DFT results

Task: estimate the DFT-r2SCAN result for CdBe6S7 [No. 160].
Answer: crystallographic density Dx 2.944 g/cm³, average distance from each atom to its closest neighbor 2.122 Å, unit-cell edge length a 3.520 Å, length of lattice vector c 61.66 Å and Be-site bond length averaged over the 4 nearest neighbours 2.133 Å